We ran HSE06 on ordered Cs0.5K0.5CuCdS2 (space group Cmm2, orthorhombic) and found that its mean distance from K to its 18 nearest neighbours is 3.968 Å.